First-principles data

tetragonal YRh2Sb2 (P4/nmm, #129); r²SCAN; real part of the dielectric constant at a wavelength of 633 nm: -1.3; imaginary permittivity ε″ at 633 nm: 13
Mn2PdS4 (Fd-3m); r²SCAN; real part of the dielectric constant at a wavelength of 633 nm: -0.64; imaginary permittivity ε″ at 633 nm: 12
orthorhombic RhIr5Ga6 (Cmmm, #65); r²SCAN; real part of the dielectric constant at a wavelength of 633 nm: 3.0; imaginary permittivity ε″ at 633 nm: 17
orthorhombic Y3Ir3Ga (Cmcm, #63); r²SCAN; real part of the dielectric constant at a wavelength of 633 nm: -3.1; imaginary permittivity ε″ at 633 nm: 17